First-principles data

TiSi2 in Cmcm, off-center Cl on Ti's site / LAK + defect scattering theory (remark: not checked against measurements) / average residual resistivity per at.% over crystal directions, dilute limit: 99.9 μΩ cm per at.%
bare W(110), reaction MoO2Cl2 → MoOCl2* + O* at a full inhibitor layer of butanal (bound by butanal → C4H7O* + ½ H2; 4.0 per nm²), 1.48 nm² cell / r2SCAN+rVV10 (remark: the inhibitors move aside, over an unknown barrier) / net Bader charge of the reacting Mo atom at the TS: 1.72 e / net Bader charge of the reacting O atom at the TS: -1.18 e
Mo(CO)6 adsorbed on the bare (110) facet of Mo, molecular adsorbate, areal density 0.89 nm⁻² / r2SCAN+rVV10 (remark: partly dissociated, with a bond stretched by over 18%) / shortest interfacial Mo–Mo bond (adsorbate–surface): 2.69 Å / min. d(C–Mo), adsorbate C to surface Mo: 2.02 Å / min. d(O–Mo), adsorbate O to surface Mo: 2.12 Å / largest adsorption-induced change in Mo-C bond length: 0.456 Å / largest adsorption-induced change in C-O bond length: 0.216 Å
gaseous Ru(CO)2(NH3), name: amminedicarbonylruthenium / ωB97X-D3(BJ) / shortest Ru–C bond length (central atom to ligand): 1.780 Å / longest centre–ligand distance r_max(Ru–C): 1.832 Å / d(Ru–N): 2.204 Å / bond angle ∠(C–Ru–C): 86 ° / min ∠C-Ru-N: 98 ° / widest angle at ruthenium between Ru–C and Ru–N bonds: 176 °
the gas-phase dissociation TaO(OH)2 → TaO(OH) + OH / ωB97M-V//ωB97X-D3(BJ) (remark: not checked against measurements; spin-contaminated) / bond dissociation energy at 0 K: 5.51 eV
single hydrogen atom at an oxygen vacancy site in amorphous In-Ga-Zn oxide, cation ratio In:Ga:Zn = 10:1:1, at E_F = E_CBM, against ½O2 and ½H2 / HSE06 (remark: a learned potential made the glass; not checked against measurements; some of its traps are shallow in r2SCAN, and may ionise in a larger cell) / formation energy standard deviation among defect sites, charge -1: 0.77 eV
interstitially dissolved carbon at the asymmetric 64° boundary between (8 -9 1 12) and (3 2 -5 -18) facing planes in hcp ruthenium, stability rank 66 (of 106 sites, from the most stable down) by ML interatomic potential, 0.8 solute atoms per nm² of area / r²SCAN / nearest-neighbor C-Ru distance (shortest): 1.91 Å / Bader charge on the carbon solute: -0.77 e / Voronoi volume of the C solute: 10.1 Å³
freestanding SnO2 thin film with (100) surfaces and 6 cation layers derived from the orthorhombic α-PbO2-type structure (Pbcn), indexing cell: 4.7 × 5.7 × 5.2 Å, adsorbates: none / r2SCAN+rVV10 (remark: not checked against measurements) / cation-plane spacing d(1–2), numbered from the outermost plane, mean of top and bottom: 2.340 Å / cation-plane spacing d(2–3), numbered from the outermost plane, mean of top and bottom: 2.355 Å / cation-plane spacing d(3–4), numbered from the outermost plane, mean of top and bottom: 2.363 Å